Computed values

a Si dangling bond (backed by three Si) with added O near the interface of nitrided SiO2 on Si(001), 1.4 Å into the Si from interface 1 / TASK (remark: one site in one model; a lower structure may be missing; the passivant also bonds to other atoms; the defect moves or rebonds away from this site; the same calculation in HSE06 missed its lab check) / E(0/-1) − E_V, with E_V of Si 0.04 eV